{"formula": "TaReSi", "sg": "Ima2, orthorhombic", "case": "geometry optimized at the r²SCAN level, axis convention c < a < b", "xc": "DFT-PBEsol", "G/A (ballistic) across (001) [×10¹⁵ S/m²]": 0.128, "G/A (ballistic) across (100) [×10¹⁵ S/m²]": 0.177, "G/A (ballistic) across (010) [×10¹⁵ S/m²]": 0.172, "G/A (ballistic) across (110) [×10¹⁵ S/m²]": 0.178, "G/A (ballistic) across (101) [×10¹⁵ S/m²]": 0.169, "G/A (ballistic) across (011) [×10¹⁵ S/m²]": 0.150}
{"formula": "HfCuGa", "sg": "P63/mmc, hexagonal", "case": "relaxed using the r2SCAN functional", "xc": "r²SCAN with spin–orbit coupling", "remark": "the lattice has imaginary phonons at 295 K in one or more functionals", "G/A (ballistic) across (0001) [×10¹⁵ S/m²]": 0.703, "G/A (ballistic) across (10-10) [×10¹⁵ S/m²]": 0.629, "G/A (ballistic) across (11-20) [×10¹⁵ S/m²]": 0.651, "G/A (ballistic) across (10-11) [×10¹⁵ S/m²]": 0.700}
{"formula": "HfRhSi", "sg": "Pnma, orthorhombic", "case": "geometry optimized at the r²SCAN level, axis convention b < a < c", "xc": "DFT-HSE06", "G/A (ballistic) across (111) [×10¹⁵ S/m²]": 0.446}
{"formula": "LiPdIn2", "sg": "Fm-3m, cubic", "case": "relaxed using the r2SCAN functional", "xc": "DFT-r2SCAN", "G/A (ballistic) across (001) [×10¹⁵ S/m²]": 0.603, "G/A (ballistic) across (110) [×10¹⁵ S/m²]": 0.614, "G/A (ballistic) across (111) [×10¹⁵ S/m²]": 0.640}
{"formula": "YPd2Ga", "sg": "Pnma", "case": "r2SCAN structure, axes c < b < a", "xc": "DFT-PBEsol", "G/A (ballistic) across (001) [×10¹⁵ S/m²]": 0.367, "G/A (ballistic) across (100) [×10¹⁵ S/m²]": 0.374, "G/A (ballistic) across (010) [×10¹⁵ S/m²]": 0.560, "G/A (ballistic) across (110) [×10¹⁵ S/m²]": 0.497, "G/A (ballistic) across (101) [×10¹⁵ S/m²]": 0.379, "G/A (ballistic) across (011) [×10¹⁵ S/m²]": 0.461}
{"formula": "α-NiAs2", "case": "r²SCAN geometry, a < b < c setting", "xc": "LAK", "G/A (ballistic) across (001) [×10¹⁵ S/m²]": 0.115, "G/A (ballistic) across (100) [×10¹⁵ S/m²]": 0.0958, "G/A (ballistic) across (010) [×10¹⁵ S/m²]": 0.0996, "G/A (ballistic) across (110) [×10¹⁵ S/m²]": 0.0996, "G/A (ballistic) across (101) [×10¹⁵ S/m²]": 0.102, "G/A (ballistic) across (011) [×10¹⁵ S/m²]": 0.110}
{"formula": "SrPtAs", "sg": "P63/mmc, hexagonal", "case": "relaxed using the r2SCAN functional", "xc": "DFT-HSE06", "G/A (ballistic) across (0001) [×10¹⁵ S/m²]": 0.151, "G/A (ballistic) across (10-10) [×10¹⁵ S/m²]": 0.580, "G/A (ballistic) across (11-20) [×10¹⁵ S/m²]": 0.602, "G/A (ballistic) across (10-11) [×10¹⁵ S/m²]": 0.543}
{"formula": "YNiC2", "sg": "Amm2, orthorhombic", "case": "r²SCAN geometry, a < b < c setting", "xc": "DFT-HSE06", "remark": "the lattice has imaginary phonons at 295 K in one or more functionals", "G/A (ballistic) across (001) [×10¹⁵ S/m²]": 0.131, "G/A (ballistic) across (100) [×10¹⁵ S/m²]": 0.574, "G/A (ballistic) across (010) [×10¹⁵ S/m²]": 0.276, "G/A (ballistic) across (110) [×10¹⁵ S/m²]": 0.455, "G/A (ballistic) across (101) [×10¹⁵ S/m²]": 0.496, "G/A (ballistic) across (011) [×10¹⁵ S/m²]": 0.233}